DFT results

According to MS1, the La₆AuAg₂ (101̄0) surface in #164 (t_film = 9.4 Å) has an electronic density of states near the Fermi level (within about 0.2 eV) of 1.254 states/eV per atom.